DFT results

| Compound | Symmetry | Case | Functional | Remark | Result |
|---|---|---|---|---|---|
| TaCo2Al5 | I4/mmm | - | G₀W₀@r²SCAN | - | lifetime of electrons at 2 eV by G0W0 7.9 fs; inelastic mean free path of electrons at 2 eV by G0W0 2.93 nm; inelastic mean free path of electrons at 5 eV by G0W0 1.2 nm; lifetime of holes at 2 eV by G0W0 4.5 fs; inelastic mean free path of holes at 2 eV by G0W0 1.1 nm |
| Ta2AuAl3 | P63/mmc | - | G₀W₀@r²SCAN | - | lifetime of electrons at 2 eV by G0W0 10.0 fs; inelastic mean free path of electrons at 2 eV by G0W0 4.0 nm; inelastic mean free path of electrons at 5 eV by G0W0 1.1 nm; lifetime of holes at 2 eV by G0W0 7.1 fs; inelastic mean free path of holes at 2 eV by G0W0 2.41 nm |
| CaNiGa4 | Cmcm | - | G₀W₀@r²SCAN | - | lifetime of electrons at 2 eV by G0W0 12.8 fs; inelastic mean free path of electrons at 2 eV by G0W0 8.7 nm; inelastic mean free path of electrons at 5 eV by G0W0 1.22 nm; lifetime of holes at 2 eV by G0W0 7.2 fs; inelastic mean free path of holes at 2 eV by G0W0 1.2 nm |
| TaAu3 | I4/mmm | - | G₀W₀@r²SCAN | - | lifetime of electrons at 2 eV by G0W0 4.0 fs; inelastic mean free path of electrons at 2 eV by G0W0 2.1 nm; inelastic mean free path of electrons at 5 eV by G0W0 1.1 nm; lifetime of holes at 2 eV by G0W0 7.3 fs; inelastic mean free path of holes at 2 eV by G0W0 5.3 nm |
| Li2SrMg2 | R-3m | - | G₀W₀@r²SCAN | - | lifetime of electrons at 2 eV by G0W0 4.0 fs; inelastic mean free path of electrons at 2 eV by G0W0 1.6 nm; inelastic mean free path of electrons at 5 eV by G0W0 0.6 nm; lifetime of holes at 2 eV by G0W0 2.2 fs; inelastic mean free path of holes at 2 eV by G0W0 1.3 nm |
| Sc5CN4 | I4/m | - | G₀W₀@r²SCAN | - | lifetime of electrons at 2 eV by G0W0 9.9 fs; inelastic mean free path of electrons at 2 eV by G0W0 7.8 nm; inelastic mean free path of electrons at 5 eV by G0W0 1.5 nm; lifetime of holes at 2 eV by G0W0 3.8 fs; inelastic mean free path of holes at 2 eV by G0W0 0.7 nm |
| MnP-type platinum silicide | - | start: r²SCAN | G₀W₀@r²SCAN | - | lifetime of electrons at 2 eV by G0W0 9.0 fs; inelastic mean free path of electrons at 2 eV by G0W0 6.5 nm; lifetime of holes at 2 eV by G0W0 14.3 fs; inelastic mean free path of holes at 2 eV by G0W0 6.9 nm; inelastic mean free path of electrons at 5 eV by G0W0 2.2 nm |
| Y3Ga3Si | Imm2 | - | G₀W₀@r²SCAN | - | lifetime of electrons at 2 eV by G0W0 6.5 fs; inelastic mean free path of electrons at 2 eV by G0W0 2.9 nm; inelastic mean free path of electrons at 5 eV by G0W0 0.6 nm; lifetime of holes at 2 eV by G0W0 4.4 fs; inelastic mean free path of holes at 2 eV by G0W0 1.6 nm |
| Nb2AlB6 | P6/mmm | - | G₀W₀@r²SCAN | - | lifetime of electrons at 2 eV by G0W0 10.0 fs; inelastic mean free path of electrons at 2 eV by G0W0 5.3 nm; inelastic mean free path of electrons at 5 eV by G0W0 1.3 nm; lifetime of holes at 2 eV by G0W0 12.7 fs; inelastic mean free path of holes at 2 eV by G0W0 8.8 nm |
| CaAu2In | P6_3/mmc | - | G₀W₀@r²SCAN | - | lifetime of electrons at 2 eV by G0W0 8.5 fs; inelastic mean free path of electrons at 2 eV by G0W0 6.4 nm; inelastic mean free path of electrons at 5 eV by G0W0 1.1 nm; lifetime of holes at 2 eV by G0W0 6.5 fs; inelastic mean free path of holes at 2 eV by G0W0 5.8 nm |
| silver sulfide | P2_12_12_1 | - | G₀W₀@r²SCAN | a lower bound | lifetime of electrons at 2 eV by G0W0 32.9 fs; inelastic mean free path of electrons at 2 eV by G0W0 15.4 nm |
| Mg4In2N | I4_1/amd | - | G₀W₀@r²SCAN | - | lifetime of electrons at 2 eV by G0W0 11.6 fs; inelastic mean free path of electrons at 2 eV by G0W0 6.5 nm; inelastic mean free path of electrons at 5 eV by G0W0 1.6 nm; lifetime of holes at 2 eV by G0W0 7.3 fs; inelastic mean free path of holes at 2 eV by G0W0 3.9 nm |